Simulation summary

- Mo(PhEt)2 adsorbed on Mo(110) precovered with 1.1 PhEt per nm², 1.75 nm² cell, PhEt: ethylbenzene: rev-vdW-DF2 d(C_ads–Mo_surf), shortest 2.25 Å, longest C–C bond in the adsorbed species 1.53 Å, longest intra-adsorbate Mo-C bond length 2.46 Å
- O-site vacancy in an amorphous InGaZnO4 model cooled at 270 K/ps, simulation cell of 168 atoms, sample ID 7, Fermi level at the conduction band bottom, energies vs. ½O2: HSE06 (relaxed in HSE06) (remark: a learned potential made the glass; not checked against measurements; corrected for the glass's own relaxation) formation energy E^f[X^q] of the lowest-energy site, q = +2 2.02 eV
- e + SnH3(NCO) → H + SnH2(NCO)+ + 2e (dissociative ionization, gas phase): CCSD(T)//ωB97X-D3(BJ) (remark: not checked against measurements) thermodynamic threshold energy at 0 K 10.96 eV
- a 5-atom Mo cluster on bare α-Al2O3(0001), lowest form found, unreacted with the surface: rev-vdW-DF2 (remark: the same calculation in r2SCAN+rVV10 missed its lab check; the program warned about an electronic state) binding energy per atom relative to isolated adatoms (positive = bound) 2.81 eV, adatom detachment energy (one atom, final state an isolated adatom) 3.59 eV, E_form per atom (vs. bulk metal) 2.37 eV, Eb = (E_slab + n E_atom − E_cluster/slab)/n 4.39 eV, fragmentation energy, N → 3 + 2 atoms, both fragments adsorbed 3.17 eV
- β-Si3N4 [P6_3/m], C_Si, charge -3, spin 1/2, about C1 symmetry, nucleus: Si with 4 N at 1.71 to 2.13 Å and 1 C at 1.94 Å, 1.94 Å from the atom with the most spin: DFT-HSE06 (remark: this charge is never the stable one; the isotropic part lacks core polarization) ²⁹Si principal hyperfine coupling constant (smallest in magnitude) 26.5 MHz, middle principal silicon-29 HFC value by magnitude 26.8 MHz, largest-magnitude principal value of the ²⁹Si hyperfine tensor 31.5 MHz
- amorphous In-Ga-Zn oxide (In:Ga:Zn = 3:1:1), In atom (bonded to 5 O; 3.92 Å from the defect) at interstitial H (charge -1; as H on metal; nearest metals Zn at 1.7 Å, In at 1.9 Å, Zn at 2.5 Å, Ga at 3.0 Å and In at 3.1 Å): DFT-r2SCAN (remark: not checked against measurements; a learned potential made the glass; usually not the lowest form at this charge; without the cell's charged background, about 0.2 eV higher per unit of positive charge; with the core hole its sign may differ) initial-state In 1s core-level binding energy shift relative to the In average in the defect-free film 0.07 eV, initial-state ΔBE(In 1s) vs. the same atom without the defect -0.06 eV
- the reaction 3 IrF6(g) + 19/6 Si3H8(g) → Ir3Si5(s) + 9/2 SiF4(g) + 38/3 H2(g): RPBE//rev-vdW-DF2 (remark: this method missed its lab check, putting depositions too far uphill) ΔE_rxn (electronic) -44.19 eV, reaction free energy ΔG(T = 200 °C, pi = 1 bar for each gas) -49.58 eV, reaction free energy ΔG(T = 300 °C, pi = 1 bar for each gas) -50.59 eV, reaction free energy ΔG(T = 400 °C, pi = 1 bar for each gas) -51.62 eV
- diamond-cubic Ge [Fd-3m], vacancy of Ge, net spin 0 μB at charge 0 and 1 μB at charge -1: DD-r2SCAN (remark: the spin is unsure; depends on the cell's size) configuration-coordinate difference ΔQ between the q = 0 and q = -1 equilibrium geometries 2.30 amu^½ Å, largest atomic displacement between the 0 and -1 charge states 0.09 Å
- SiH2Br2 adsorbed on the (110) facet of Mo3Si with Si as the terminating layer: rev-vdW-DF2 (remark: this method missed its lab check; some starts fell apart, so it may be short-lived) adsorption energy E_ads (negative = bound) -1.69 eV, formation energy taking HBr(g), SiH4(g) and H2(g) as reference states -3.21 eV
- H-free a-SiO_xC_y with 9 at.% C (cell composition Si42C10O64), one HF molecule, single-cell bottleneck in a ring containing 8 silicon, 2 carbon and 6 oxygen atoms, center-to-nearest-atom distance 1.92 Å in the pristine glass, closest approach 1.54 Å between H and O: r2SCAN on r2SCAN+rVV10 geometries (remark: not checked against measurements; the glass is a bond-switching model; for the intact gas, which may also react with the glass) percolation barrier for permeation through the glass, measured from the free gas 1.48 eV, diffusion barrier (highest point on the lowest-barrier path through the glass, relative to the lowest-energy site) 1.87 eV
- TaN [P-6m2], aluminum diffusion via vacancies, on the N sublattice, in a pair with one N vacancy: DFT-r2SCAN Bader atomic charge of aluminum in the transition-state configuration 1.51 e, magnetic moment of Al at the transition state 0.05 Bohr magnetons, transition-state relaxation volume 15.5 Å^3, minimum Al-Ta distance at the transition state 2.33 Å, minimum Al-N distance at the transition state 2.96 Å
- polar orthorhombic (Pca21) ZrO2 with Si on 3.12% of the cation sites, stress-free, one quasi-random Zr31SiO64 cell, lowest unconstrained path found for polarization reversal in 32 formula units: HSE06 on r2SCAN+rVV10 geometries (remark: not checked against measurements; the path passes a structure below both polar states) energy barrier to polarisation reversal, ΔEb 1.1 meV per formula unit
- gaseous CuH(hfac), name: (hexafluoroacetylacetonato)hydridocopper: ωB97X-D3(BJ) Hirshfeld atomic charge of Cu 0.56 e, Hirshfeld charge of the lone H atom attached to the central Cu atom -0.17 e, Hirshfeld charge on the hexafluoroacetylacetonato ligand -0.39 e, integrated spin density on the Cu atom (Hirshfeld partitioning) 0.73, unpaired spin population on the terminal H of the central Cu from Hirshfeld analysis 0.17, Hirshfeld spin population on the hexafluoroacetylacetonato ligand 0.10
- gaseous SiBrI⁻, doublet, anion of: bromoiodosilylene: ωB97X-D3(BJ) zero-point energy 0.044 eV
- pair of neutral Na and Rb atoms in vacuum, lowest electronic state found, unrestricted calculation: scalar-relativistic r2SCAN expectation value of S² at a separation of 3 Å 0.00
- Ir, S_Ir: DFT-PBEsol (remark: this method missed its lab check) hydrostatic strain-induced shift in formation energy at ΔV/V = -1.5% 55 meV, hydrostatic strain-induced shift in formation energy at ΔV/V = +1.5% -69 meV, E_f(ε) − E_f(0) for biaxial strain ε = -2% in the (111) plane, most favorable orientation 41 meV, E_f(ε) − E_f(0) for biaxial strain ε = +2% in the (111) plane, most favorable orientation -205 meV, formation energy at -1% strain under [100] uniaxial stress relative to the unstrained crystal, energetically most favourable orientation 2 meV, formation energy at +1% strain under [100] uniaxial stress relative to the unstrained crystal, energetically most favourable orientation -42 meV
- the gas-phase dissociative ionization e⁻ + C6H5Cl → C6H4Cl⁺ (SMILES Clc1[c]cccc1) + H + 2 e⁻, parent molecule: chlorobenzene: CCSD(T)//ωB97X-D3(BJ) thermodynamic threshold energy at 0 K 13.56 eV
- A-type La2O3, Zn_La, net magnetization 0 μB (q = -1), 1 μB (q = -2): DD-r2SCAN (remark: one charge is never the lowest (negative U); such values missed their lab check) vertical excitation energy from the defect level to the CBM, initial charge state -2 2.26 eV
- gaseous OsC8F6HN2O3 in the saturated vapor over solid Os2(C5HF6N2)2(CO)6 (C5HF6N2 has SMILES FC(F)(F)c1cc(C(F)(F)F)[n-]n1), molecular solid crystallizing in P-421m, primitive cell containing 2 formula units: r2SCAN-D4//rev-vdW-DF2 (remark: the same calculation in rev-vdW-DF2 missed its lab check on differences between like compounds; melting and decomposition are ignored; this method overstates metal-organics' vapor pressures, on average over tenfold) mole fraction in the saturated vapor at a total pressure of 1 Torr 5.3e-23
- gaseous FeBr2(CO)⁺, sextet, cation of: dibromo(carbonyl)iron: ωB97M-V//ωB97X-D3(BJ) (remark: the quartet is spin-contaminated, so the true gap may differ much) relative electronic energy of the quartet state (sextet = 0) 0.34 eV
- pristine Al(100), recoil ejection of Al from the surface, kick 50° from the outward normal at a random open azimuth to the Al atom, which has 8 Al-Al bonds to the surface and is outermost, 1.27 nm² cell at 0 K, one trajectory after a recoil of 7.923 eV: r2SCAN molecular dynamics Al kinetic energy perpendicular to the surface at 81.27 fs 1.39 eV, Al kinetic energy perpendicular to the surface at 98.91 fs 0.86 eV, Al kinetic energy perpendicular to the surface at 121.01 fs 0.54 eV
- amorphous phase of In-Ga-Zn-O with 1:1:4 cation stoichiometry, Zn atom (bonded to 4 O; 3.97 Å from the defect) at an O vacancy holding one H (charge -1; as H on metal; the missing O was bonded to 1 In and 3 Zn; nearest metals Zn at 1.6 Å, Zn at 1.8 Å, In at 2.0 Å, Zn at 2.1 Å and Zn at 3.5 Å): DFT-r2SCAN (remark: not checked against measurements; a learned potential made the glass; it may ionize in a larger cell; metals trap two of the electrons, and in HSE06 such forms are almost never as stable as charge +1; without the cell's charged background, about 0.2 eV higher per unit of positive charge; with the core hole its sign may differ) initial-state Zn 1s core-level binding energy shift relative to the Zn average in the defect-free film 0.30 eV, initial-state ΔBE(Zn 1s) vs. the same atom without the defect -0.16 eV
- regular O atom near the interface of amorphous Al2O3 on cubic bixbyite (Ia3̄) In2O3(001), 5.1 Å into the amorphous Al2O3 from interface 2, total charge +1, reaction: O-H → H on another O, sought towards the channel's middle: DFT-HSE06 (remark: one path at one site in one model; the reactants have a lower arrangement; not checked against measurements) forward energy barrier 0.49 eV, reaction energy (negative = exothermic) 0.12 eV
- Si–N bond-breaking reaction between OH⁻ and a cluster mimicking silicon nitride (SiF3-NH2) under aqueous conditions, 3 additional explicit water molecules, 1 M etchant, associative mechanism: LC-ωPBE-D3(BJ)/SMD//B3LYP-D4 (remark: this method missed its lab check; ωB97M-V's Si-N barriers are far below those from measured etch rates) overall free-energy barrier ΔG‡ (25 °C, largest climb from the reactants or any earlier minimum) 45.9 kJ mol⁻¹, log10 of the pseudo-first-order Eyring rate constant per bond in s⁻¹ at 25 °C and 1 mol/L etchant 4.8